Within HSE06 on r2SCAN geometries, an O atom (bonded to 1 In and 2 Ga at 1.83 to 2.30 Å) in a-In-Ga-O (cation ratio In:Ga = 1:5) (defect-free, quenched sample 8) (remark: such values missed their lab check; a learned potential made the glass) is found to have a NQCC C_Q for ¹⁷O of 6.63 MHz.
A Zn atom (bonded to 4 O; 3.56 Å from the defect) at an O vacancy with one H 2.0 Å away (charge -1; as H on metal; the missing O was bonded to 1 In and 2 Ga; the metals nearest to the vacant site are In at 1.5 Å, Ga at 2.0 Å, Ga at 2.6 Å, Zn at 3.3 Å and Ga at 3.4 Å) in amorphous In-Ga-Zn oxide (In:Ga:Zn = 2:3:1) was studied in HSE06 on r2SCAN geometries (remark: such values missed their lab check; a learned potential made the glass; it may ionize in a larger cell; metals trap two of the electrons, and in HSE06 such forms are almost never as stable as charge +1), where its C_Q(⁶⁷Zn) equals -25.1 MHz.
Within r2SCAN-D4//ωB97X-D3(BJ), the gas-phase ion-pair formation e⁻ + Cr(CO)4(CNMe) → Cr(CO)4⁺ + CNMe⁻ (as loosely held pieces) + e⁻ (CNMe: methyl isocyanide) (remark: not checked against measurements; a ground state's spin is unsure) is found to have a thermodynamic threshold energy at 0 K of 9.82 eV.
Tantalum at the hafnium position paired with aluminum at the hafnium position in monoclinic HfO2 (charge -1, spin 1/2, about C1 symmetry, nucleus: Hf with 7 O at 2.04 to 2.27 Å, 3.45 Å from the atom with the most spin) was studied in PBEsol on HSE06 geometries (remark: hardly checked against measurements for such a metal; the isotropic part lacks core polarization), where its isotropic hyperfine coupling constant of ¹⁷⁷Hf equals 10.6 MHz and its ¹⁷⁷Hf anisotropic hyperfine parameter b (A∥ = a + 2b) equals 0.49 MHz.